Simulation summary

Q: What does HSE06 with spin–orbit coupling give for electrons in FeSi-type PdGa?
A: The thermopower S with 1e+18 carriers/cm³ at 600 K is 16 μV K⁻¹, the thermopower S with 1e+19 carriers/cm³ at 600 K is 16 μV K⁻¹, the thermopower S with 1e+20 carriers/cm³ at 600 K is 16 μV K⁻¹ and the thermopower S with 1e+21 carriers/cm³ at 600 K is 15 μV K⁻¹.

Q: What does r2SCAN+U give for GaCrV2O6 (space group R3)?
A: The upper limit of the energy barrier to polarisation reversal is 239 meV atom⁻¹.